Calculations on F on O's site in amorphous In-Ga-Zn oxide (In:Ga:Zn = 1:2:1) (mean over sites) with DD-PBE0 (remark: a learned potential made the glass; not checked against measurements; a lower hop is often missed; one hop doesn't show how mobile it is) yield a lowest single-hop barrier (charge +1, F moves to another place) of 1.83 eV.
Calculations on an excess carbon atom in a-W64B20N16 (mean over cells, without zero-point energy) with PBEsol on rescaled r2SCAN geometries (remark: not checked against measurements; a cell of the glass isn't fully settled; the settled glass's own saddles weren't calculated, which makes the barrier unsure; an unconverged hop may be higher; for H in metallic glasses such barriers are mostly above the measured ones; a learned potential made the glass) yield an activation energy of permeation (per atom, from diamond) of 2.31 eV.
Calculations on interstitial C (C_i) in cubic platinum dialuminide (PtAl2) (Fm-3m) (most stable site, C takes a site of Pt and pushes that atom out, C next to 5 Al, host Pt displaced off the lattice sites) with r²SCAN yield a vibrational energy ħω of C in the fixed host (lowest of three modes) of 48 meV, a vibrational energy ħω of C in the fixed host (middle of three modes) of 54 meV and a vibrational energy ħω of C in the fixed host (highest of three modes) of 56 meV.
With optB88-vdW//rev-vdW-DF2, we obtain for the bond scission of adsorbed CH3C(O)CHCCCH that gives CH2C(O)CHCCCH* and H* on rhodium (100) (remark: the same calculation in rev-vdW-DF2 missed its lab check) an activation barrier from the adsorbed reactant of 0.50 eV.
With harmonic transition-state theory on optB88-vdW//rev-vdW-DF2, we obtain for the fragmentation of surface-bound Co(CO)4 into Co(CO)3 and CO adsorbates on Si-terminated CoSi2(111) after preadsorption of 8.1 × 10¹⁴ H atoms/cm² (1.12 nm² cell) (remark: the same calculation in rev-vdW-DF2 missed its lab check on clean surfaces' barriers; the layer has a lower arrangement that the search missed; may be too fast, as any rise to the separated fragments isn't counted) a log10 of the forward rate constant in s⁻¹ (200 °C) of 8.8, a log10 of the forward rate constant in s⁻¹ (300 °C) of 9.6, a log10 of the forward rate constant in s⁻¹ (400 °C) of 10.1 and a log10 of the reaction probability per collision from the gas (300 °C, if the layer doesn't block it) of 0.0.
With r2SCAN+rVV10, we obtain for the band of the bend of SiH bonded to two Ge and Si (2 modes per cell) at the reacting site after the step SiH3CH3(g) → SiH2CH3* + H* (at the two atoms of one dimer (bare Si and bare Si)) on clean Si0.25Ge0.75(001) (2 × 1) (2.5 nm² cell) (remark: the product may have lower forms) a harmonic wavenumber (intensity-weighted mean) of 613 cm-1 and a harmonic wavenumber with D in place of H of 457 cm-1.
With r2SCAN+rVV10, we obtain for an isolated Ir adatom at the B-type step (triangular microfacet) on Hf(0001) (remark: this method missed its lab check on barriers; the adatom is metastable, as it's lower once it enters or rearranges the surface; the program warned about an electronic state; the slab's magnetism may be an artefact) a barrier for descending the step by a hop, from its upper edge of 2.028 eV, a Ehrlich-Schwoebel barrier by a hop (descent saddle less terrace saddle) of 1.552 eV, a barrier for descending the step by exchange, from its upper edge of 0.572 eV and a Ehrlich-Schwoebel barrier by exchange (descent saddle less terrace saddle) of 0.096 eV.
With r2SCAN+rVV10 + transition-state theory with a kT/h prefactor, we obtain for a regular Si-O bond near the interface of HfO2/nitrided SiO2 on Si(001) (1.4 Å into the amorphous SiO2 from interface 2, the first interface of SiO2 with HfO2, total charge 0, reaction: Si-O + H2O → Si-OH + H-O) (remark: one path at one site in one model; not checked against measurements) a log10 of the zero-point-corrected reverse rate per second (at 125 °C) of 7.5 and a log10 of the zero-point-corrected reverse rate per second (at 400 °C) of 9.9.
With DD-PBE0 on HSE06 geometries, we obtain for a Ge-for-Al substitution complexed with a B-for-Al substitution (Ge_Al–B_Al) in aluminum nitride (AlN) (charge 0, spin 1/2, about C1 symmetry, nucleus: Al with 4 N at 1.88 to 1.89 Å, 3.18 Å from the atom with the most spin) (remark: this charge is never the stable one) a quadrupole coupling eQVzz/h of ²⁷Al of 1.56 MHz and a net spin on the atom (in its Voronoi cell) of 0.009 electrons.
With HSE06 on r2SCAN geometries, we obtain for an O atom (bonded to 2 Ga and 2 Zn; 3.93 Å from the defect) at an O vacancy with one H 2.3 Å away (charge -1; as H on metal; the missing O was bonded to 2 In and 1 Zn; the metals nearest to the vacant site are In at 1.6 Å, In at 1.8 Å, Zn at 2.3 Å, Zn at 2.8 Å and Zn at 3.3 Å) in amorphous 2:1:2 indium-gallium-zinc oxide (remark: such values missed their lab check; a learned potential made the glass; metals trap two of the electrons, and in HSE06 such forms are almost never as stable as charge +1) a quadrupole coupling C_Q of ¹⁷O of 1.47 MHz.
Calculations on an O atom (neighbours Ga at 2.04 Å (which has 5 O), In at 2.13 Å (5 O), Ga at 2.17 Å (5 O), In at 2.18 Å (5 O)) in amorphous 2:3:1 indium-gallium-zinc oxide (defect-free, quenched sample 6, rearranged to a lower form, 1 eV broadening, energy scale calibrated to ZnO's measured peak) with r2SCAN with half a core hole (remark: such values missed their lab check; a learned potential made the glass) yield an onset of the O K-edge absorption (where the cross-section reaches 0.25 Mb) of 531.85 eV, a centroid of the O K-edge absorption (over 528 to 548 eV) of 538.87 eV, a peak energy of the O K-edge absorption (1st of 2 peaks) of 533.7 eV and a peak energy of the O K-edge absorption (2nd of 2 peaks) of 539.4 eV.
With TASK, we obtain for interstitial O near the interface of amorphous Al2O3 on amorphous SiO2 (5.5 Å into the amorphous Al2O3 from interface 2, bonded to 1 O at charge +2, bonded to 2 Al at charge -2) (remark: one site in one model; a metastable level in HSE06; the defect moves or rebonds away from this site; not converged with the cell's size; its depth differs with its charge; the same calculation in HSE06 missed its lab check) a transition level above valence band of amorphous Al2O3 (-1/-2) of 1.00 eV.
With DD-r2SCAN, we obtain for interstitial Cu complexed with a Zr-for-Hf substitution (Cu_i–Zr_Hf) in monoclinic hafnium oxide (in its lowest form at each charge) (remark: not checked against measurements) a transition level above valence band (+2/+1) of 3.06 eV, a pressure coefficient of the transition level's height above the valence band (+2/+1) of -5 meV/GPa and a pressure coefficient of the transition level's depth below the conduction band (+2/+1) of 13 meV/GPa.
Calculations on Pt on C's site in C (Fd-3m) (net spin 2 μB at charge 0 and 3 μB at charge -1, in a metastable form at charge 0) with HSE06 (remark: such barriers missed their lab check, and real ones can be far lower) yield a Marcus capture barrier (electron capture at charge 0) of 2.45 eV.
Calculations on a surface W atom (bonded to 10 W, and to O of the adsorbate; 0.1 Å above the adsorbate-free surface's top heavy atom) beside intact adsorbed MeSO3H on bare W(110) slab (coverage 0.88 per nm²) with PBEsol ΔSCF on r2SCAN+rVV10 geometries (remark: its lab check passed, but had no case like this; at best metastable, as a reacted form is lower) yield a core-level W 4f7/2 binding energy (from the Fermi level, calibrated to one measured line) of 31.50 eV and a core-level W 4f7/2 binding-energy shift (relative to the substrate's own line) of 0.11 eV.
With RPBE//r2SCAN+rVV10, we obtain for the reaction SiH2Cl* → SiH2* + Cl* (decomposition of an adsorbed fragment; the group's Cl moves to a surface Ge atom that is bonded to its site, and its Si atom bonds to a surface Ge atom that is bonded to its site) at neighbouring atoms of two dimers in one row (Ge-SiH2Cl and Ge-Cl) on (001)-(2×1) surface of Ge, clean away from the reaction site (2.56 nm² cell) (remark: r2SCAN+rVV10 missed its lab check on barriers; the reference surface relaxed to a lower form) an activation barrier of 0.80 eV.
Calculations on polar orthorhombic (Pca21) Hf0.5Zr0.5O2 with Sc on 12.5% of the cation sites and Mo on 6.25% of the cation sites (stress-free, one quasi-random Hf13Zr13Sc4Mo2O64 cell, uniform polarization reversal through the tetragonal structure) with LDA (remark: not checked against measurements) yield a switching barrier of 37.7 meV per formula unit, an energy of the reversed state relative to the start, with the dopants left in place of 2.4 meV per formula unit and a spontaneous polarization (half the charge switched along c) of 54.0 μC/cm².
With PBE0-D3(BJ)/SMD//B3LYP-D4, we obtain for Ga-N bond breaking by HCl(aq) in GaN modeled as a GaCl2(H2O)-NH2 cluster (3 further explicit waters, etchant at 1 mol/L, its parts already together, a path on which the metal first binds the new group) (remark: this method missed its lab check; the change with temperature is unreliable; the metal has fewer neighbors than in many solids, so may react far more easily than its film; the metal may hold too few waters; ωB97M-V's barriers on metals are below measured ones) a log10 of the Eyring rate per bond in s⁻¹ (80 °C, 1 mol/L of preassociated etchant) of 6.2.
With RPBE//r2SCAN+rVV10, we obtain for the reaction Zr(NMe2)3* + F* + HNMe2(g) → Zr(NMe2)4* + HF(g) at the added Zr atom (originally bonded to 6 F) on β-ZrF4(100) with one additional formula unit of ZrF4 (1.54 nm² cell) (remark: not checked against measurements; a state may be metastable) a reaction energy of the ligand's uptake of 2.06 eV.
Calculations on the metathesis reaction WHF5 + BH3 → WH2F4 + BH2F in the gas phase with transition-state theory with Eckart tunneling on ωB97M-V//ωB97X-D3(BJ) (ωB97X-V for some structures) (remark: not checked against measurements; overstated, as the saddle lies below the reactants) yield a log10 of the rate constant in cm³ molecule⁻¹ s⁻¹ (100 °C, high-pressure limit) of -9.2, a log10 of the rate constant in cm³ molecule⁻¹ s⁻¹ (200 °C, high-pressure limit) of -9.2, a log10 of the rate constant in cm³ molecule⁻¹ s⁻¹ (300 °C, high-pressure limit) of -9.5 and a log10 of the rate constant in cm³ molecule⁻¹ s⁻¹ (400 °C, high-pressure limit) of -10.0.
Calculations on the gas-phase dissociative ionization e⁻ + YCl3(NHMe2) → YCl2(NHMe2) + Cl⁺ + 2 e⁻ with CCSD(T)//ωB97X-D3(BJ) (remark: not checked against measurements) yield a thermochemical threshold energy at 0 K of 18.64 eV.
With HSE06 on r2SCAN geometries, we obtain for an added Ti atom in a-LaAlO3 (charge +3, Fermi level at mid-gap, mean over cells' lowest sites) (remark: not checked against measurements; a learned potential made the glass) a solution energy (against a free Ti atom) of -7.90 eV.
With r²SCAN, we obtain for an interstitial Ag in organosilicate glass (SiCOH) with CH2 making up a quarter of the inter-silicon bridges (Fermi level at mid-gap) (remark: not checked against measurements; the glass is a bond-switching model) a most stable charge state of 1 e.
With r2SCAN+rVV10, we obtain for the reaction Al(NMe2)* + F* + HNMe2(g) → Al(NMe2)2* + HF(g) at a top Al atom (originally bonded to 5 F) on α-AlF3(11-20) (1.39 nm² cell) (remark: not checked against measurements; a state may be metastable) a reaction energy of the ligand's uptake of 0.99 eV.
Calculations on Ni(CH2CHCH2)2 adsorbed on Ni-terminated δ-Ni2Si(100) (axes b < a < c) precovered with 8.6 SiCl per nm² (1.05 nm² cell) with rev-vdW-DF2 (remark: this method missed its lab check on clean surfaces; the layer has a lower arrangement that the search missed; the clean surface was searched harder than the layer; it binds differently on the clean surface) yield a change in adsorption energy from the clean surface (positive if weaker) of 2.56 eV.
With HSE06, we obtain for N on O's site near the interface of amorphous Al2O3 on amorphous InGa3Zn2O8 (0.2 Å into the amorphous InGa3Zn2O8 from interface 1, at a site bonded to 1 Al + 1 Ga + 1 Zn) (remark: one site in one model; a metastable level; the glass itself may hold the carrier; includes a wider rearrangement of the stack; not converged with the cell's size; this method missed its lab check) a transition level above valence band of amorphous InGa3Zn2O8 (+2/+1) of 2.43 eV, a transition level below conduction band of amorphous InGa3Zn2O8 (+2/+1) of 0.43 eV, a transition level above valence band of amorphous Al2O3 (+2/+1) of 2.17 eV and a transition level below conduction band of amorphous Al2O3 (+2/+1) of 3.27 eV.
With harmonic transition-state theory on rev-vdW-DF2, we obtain for the reaction MoH2Cp2* → MoHCp2* + H* on Mo(111) (remark: this method missed its lab check on barriers; an adsorbate's ring lies on the surface, and has nearly left its metal; it probably has a faster way to split) a log10 of the forward rate constant in s⁻¹ (200 °C) of 12.6, a log10 of the forward rate constant in s⁻¹ (300 °C) of 12.9, a log10 of the forward rate constant in s⁻¹ (400 °C) of 13.1 and a log10 of the backward rate constant in s⁻¹ (300 °C, per site at unit coverages) of 13.1.
Calculations on a 4-atom Ti cluster on bare rutile TiO2(110) (lowest heaped or upright form) with r2SCAN+rVV10 (remark: depends on the slab's thickness) yield a shortest Ti-Ti distance within the cluster of 2.61 Å, a shortest distance to a surface O atom of 1.90 Å, a net Bader charge on the cluster of 3.59 e, a net Hirshfeld spin moment on the cluster of 2.7 μB and an adhesion energy against the free cluster frozen in this shape (positive if bound) of 11.92 eV.
With r2SCAN-D4/SMD//B3LYP-D4, we obtain for NH3-mediated water attack that cleaves the Si–O bond of Si(OSiH3)(CH3)2-OSiH3 (a molecular model of a low-κ organosilicate) in aqueous solution (3 further explicit waters, etchant at 1 mol/L, associative path) (remark: this method missed its lab check) a Gibbs energy of the reactant complex relative to the separated reactants (25 °C) of 31.3 kJ/mol, a Gibbs energy of the first transition state relative to the separated reactants (Si-O forms and H transfer, 25 °C) of 69.6 kJ/mol, a Gibbs energy of the intermediate relative to the separated reactants (adduct, 25 °C) of 70.4 kJ/mol, a Gibbs energy of the second transition state relative to the separated reactants (Si-O breaks, 25 °C) of 81.1 kJ/mol and a Gibbs energy of the product complex relative to the separated reactants (25 °C) of 20.3 kJ/mol.
With optB88-vdW//rev-vdW-DF2, we obtain for the reaction Ir(Cp)* → Ir* + (Cp)* on Ir(100) (remark: this method puts whole depositions too far uphill) a reaction energy (each species adsorbed separately) of -0.13 eV.
With r²SCAN, we obtain for a Ge-for-Ga substitution complexed with a Be-for-Ga substitution (Ge_Ga–Be_Ga) in β-gallium oxide (C2/m) (in its lowest form at each charge) (remark: the supercell may bias an open shell's anisotropy; not checked against measurements) a lowest principal value of the elastic dipole (positive if it expands the crystal) (charge +1, Fermi level at the valence band top) of -11.2 eV, a middle principal value of the elastic dipole (positive if it expands the crystal) (charge +1, Fermi level at the valence band top) of -10.2 eV and a highest principal value of the elastic dipole (positive if it expands the crystal) (charge +1, Fermi level at the valence band top) of -7.1 eV.
With transition-state theory with Eckart tunneling on PBE0-D3(BJ)//ωB97X-D3(BJ), we obtain for the gas-phase reaction SiH2I2 + (CH3)2NNH2 → SiH2INHN(CH3)2 + HI (remark: the same calculation in ωB97M-V missed its lab check on rates) a log10 of the rate constant in cm³ molecule⁻¹ s⁻¹ (100 °C, high-pressure limit) of -15.6, a log10 of the rate constant in cm³ molecule⁻¹ s⁻¹ (200 °C, high-pressure limit) of -15.5, a log10 of the rate constant in cm³ molecule⁻¹ s⁻¹ (300 °C, high-pressure limit) of -15.4 and a log10 of the rate constant in cm³ molecule⁻¹ s⁻¹ (400 °C, high-pressure limit) of -15.4.